Calculated properties

formula; case; theory; remark; result
an extra B atom in amorphous WN; mean over cells, without zero-point energy; PBEsol on rescaled r2SCAN geometries; "not checked against measurements; a most stable site has a host atom moved to another place, and a lower one may have been missed; a learned potential made the glass"; solution energy at the most stable site (per atom, from α-rhombohedral B) -1.19 eV
additional F atom in a-Ru72B28; in one cell, at the most stable site, with nearby atoms Ru 2.18, Ru 2.23, Ru 2.27, B 2.44, Ru 2.70, Ru 2.74, Ru 2.75 Å away, without zero-point energy; DFT (r2SCAN); "not checked against measurements; a site's energy may be too low, if the glass itself settled; a most stable site has a host atom moved to another place, and a lower one may have been missed; a learned potential made the glass"; solution energy at the most stable site (per atom, from F2 gas) -1.04 eV
additional O atom in a-Zr41Si11N48; in one cell, at the most stable site, with nearby atoms Si 1.71, Zr 2.24, Zr 2.27, Zr 2.29 Å away, without zero-point energy; RPBE on rescaled r2SCAN geometries; "not checked against measurements; the glass itself settled at a site, which makes this unsure; a most stable site has a host atom moved to another place, and a lower one may have been missed; a learned potential made the glass"; solution energy at the most stable site (per atom, from triplet O2 gas) -4.46 eV
additional Ar atom in a-WN; in one cell, at the most stable site, with nearby atoms N 2.53, N 2.57, W 2.65, N 2.73, N 2.75, W 2.82, N 2.90, W 3.25 Å away, without zero-point energy; PBEsol on rescaled r2SCAN geometries; "not checked against measurements; a learned potential made the glass"; solution energy at the most stable site (per atom, from Ar gas) 3.31 eV
additional H atom in a-Cu60Zr40; single-cell value, strongest binding site, Zr neighbor distances 2.05/2.06/2.13/2.15 Å, w/o ZPE; RPBE on rescaled r2SCAN geometries; "the same calculation in r2SCAN missed its lab check on diffusion barriers; a learned potential made the glass"; solution energy at the most stable site (per atom, from H2 gas) -0.68 eV
additional O atom in a-TaC; energetically most favourable site in one cell, with tantalum neighbours 2.02, 2.02 and 2.06 Å away, ZPVE omitted; PBEsol on rescaled r2SCAN geometries; "not checked against measurements; a site's energy may be too low, if the glass itself settled; a most stable site has a host atom moved to another place, and a lower one may have been missed; a learned potential made the glass"; solution energy at the most stable site (per atom, from triplet O2 gas) -3.94 eV
additional F atom in a-Ta50Si20N30; single-cell value, strongest binding site, Ta neighbor distances 2.15/2.27/2.28/2.45 Å, w/o ZPE; PBEsol on rescaled r2SCAN geometries; "not checked against measurements; a most stable site has a host atom moved to another place, and a lower one may have been missed; a learned potential made the glass"; solution energy at the most stable site (per atom, from F2 gas) -3.04 eV
an extra S atom in amorphous Ti42Si8N50; in one cell, at the most stable site, with nearby atoms Ti 2.35, Ti 2.40, Ti 2.46, Ti 2.48, Si 2.61 Å away, without zero-point energy; DFT (r2SCAN); "not checked against measurements; the glass itself settled at a site, which makes this unsure; a most stable site has a host atom moved to another place, and a lower one may have been missed; a learned potential made the glass"; solution energy at the most stable site (per atom, from triplet S2 gas) -2.67 eV
additional Br atom in a-Ti42Si8N50; in one cell, at the most stable site, with nearby atoms Ti 2.49, Ti 2.55, Ti 2.71, Ti 2.72, Si 2.75, N 2.78 Å away, without zero-point energy; PBEsol on rescaled r2SCAN geometries; "not checked against measurements; the glass itself settled at a site, which makes this unsure; a most stable site has a host atom moved to another place, and a lower one may have been missed; a learned potential made the glass"; solution energy at the most stable site (per atom, from Br2 gas) -1.25 eV
an extra N atom in amorphous W36Si14N50; in one cell, at the most stable site, with nearby atoms Si 1.77, W 2.09, W 2.29, W 2.32 Å away, without zero-point energy; RPBE on rescaled r2SCAN geometries; "not checked against measurements; a learned potential made the glass"; solution energy at the most stable site (per atom, from N2 gas) -1.22 eV
additional F atom in a-Ti35Al15N50; in one cell, at the most stable site, with nearby atoms Al 1.77, Ti 2.05, Al 2.61 Å away, without zero-point energy; RPBE on rescaled r2SCAN geometries; "not checked against measurements; a most stable site has a host atom moved to another place, and a lower one may have been missed; a learned potential made the glass"; solution energy at the most stable site (per atom, from F2 gas) -4.98 eV
additional S atom in a-WSi2; in one cell, at the most stable site, with nearby atoms Si 2.32, W 2.37, W 2.43, W 2.56, Si 2.58 Å away, without zero-point energy; RPBE on rescaled r2SCAN geometries; "not checked against measurements; a most stable site has a host atom moved to another place, and a lower one may have been missed; a learned potential made the glass"; solution energy at the most stable site (per atom, from triplet S2 gas) -0.02 eV
an extra O atom in amorphous Ta50Si20N30; in one cell, at the most stable site, with nearby atoms Ta 2.14, Ta 2.17, Ta 2.18, Ta 2.19 Å away, without zero-point energy; RPBE on rescaled r2SCAN geometries; "not checked against measurements; a site's energy may be too low, if the glass itself settled; a most stable site has a host atom moved to another place, and a lower one may have been missed; a learned potential made the glass"; solution energy at the most stable site (per atom, from triplet O2 gas) -2.76 eV
an extra O atom in amorphous Ru50Ti50; in one cell, at the most stable site, with nearby atoms Ti 1.92, Ti 1.98, Ti 2.06, Ti 2.09 Å away, without zero-point energy; RPBE on rescaled r2SCAN geometries; "not checked against measurements; a learned potential made the glass"; solution energy at the most stable site (per atom, from triplet O2 gas) -3.49 eV
additional H atom in a-Ti42C17N41; in one cell, at the most stable site, with nearby atoms N 1.02, C 2.06, N 2.11 Å away, without zero-point energy; DFT (r2SCAN); "not checked against measurements; a learned potential made the glass"; solution energy at the most stable site (per atom, from H2 gas) -0.41 eV
an extra Cl atom in amorphous Ru72B28; in one cell, at the most stable site, with nearby atoms Ru 2.32, Ru 2.40, Ru 2.41, Ru 2.49, Ru 2.91, Ru 2.92, Ru 2.93 Å away, without zero-point energy; RPBE on rescaled r2SCAN geometries; "not checked against measurements; a site's energy may be too low, if the glass itself settled; a cell of the glass isn't fully settled; a most stable site has a host atom moved to another place, and a lower one may have been missed; a learned potential made the glass"; solution energy at the most stable site (per atom, from Cl2 gas) 2.21 eV